Simulation summary

DFT-r2SCAN run on SnMn2CdO6 (R3) finished: bulk modulus B0 = 160 GPa
DFT-r2SCAN run on IrMn3 (P6_3/mmc), (10-13) facet finished: surface energy σ = 2.0 J m-2
r²SCAN+rVV10 run on Ba3Sn2 (P4/mbm), (210) surface finished: surface energy σ = 0.6 J m-2
DFT-r2SCAN run on Ti3CN2 (Immm) finished: vF (rms) = 6.34 10⁵ m/s, a-axis plasma frequency = 6.30 eV, ωp (E ∥ b) = 6.94 eV, intraband plasma frequency for c-axis polarisation = 5.44 eV
DFT-r2SCAN run on Zn6Gd2Ge3 (P-62m) finished: mass per unit volume = 7.76 g/cm3, ΔE vs. competing phases = -1 meV atom⁻¹, cohesive energy = 3.02 eV per atom, DOS at the Fermi level = 0.14 per eV per atom
HSE06, on the structure from r²SCAN run on BaAgS2O8 (C2/m) finished: electronic dielectric constant = 3.02
r²SCAN+rVV10 run on Zn6RhLi12 (R-3) finished: rigidity modulus = 15 GPa, E-modulus = 38 GPa
HSE06, on the structure from r²SCAN+rVV10, of the electrons alone, at long wavelengths run on GaCdAsS (R3m) finished: HSE06-calculated refractive-index anisotropy Δn = 0.122, refractive index n (HSE06) = 2.787
r²SCAN+rVV10 run on AlBaGeF (P4/nmm) (remark: only rough, in a semimetal) finished: ωp,mid/ωp,max (principal values) = 1
DFT-r2SCAN run on Fe8Co2Ge (C2/m) finished: formation energy per atom = -0.1 eV per atom
r²SCAN, from the elastic constants run on CaAu2O4 (I41/a) finished: longitudinal sound velocity vl (polycrystalline average) = 4.51 km s⁻¹, polycrystalline shear wave velocity vs = 2.42 km s⁻¹, Debye characteristic temperature from elastic data = 339 K
DFT-r2SCAN run on MnLiCl3 (R-3) finished: computed band gap = 3.4 eV
r²SCAN+rVV10 run on Pr4BiTe3 (I4/mmm) finished: mass per unit volume = 7.23 g/cm3, ΔE vs. competing phases = -1 meV atom⁻¹, DOS at the Fermi level = 0.49 per eV per atom
DFT-r2SCAN run on Zr3Ca2O8 (C2/m) finished: static εr = 16
DFT-r2SCAN run on Ga2Fe6C (P4/mmm) finished: average volume per atom = 12 Å^3/atom
DFT-HSE06 run on Sc2Ba3O6 (I4/mmm) (remark: without LO-TO splitting) finished: highest phonon wavenumber at q = 0 (without LO–TO splitting) = 645 cm⁻¹